Simulation summary

Crystal, Symmetry, System, Functional, net magnetic moment μ [Bohr magnetons per atom]
MnAl6Si2, P-62m, "(10-10) surface, 5.9 Å film", BEEF-vdW, 0.15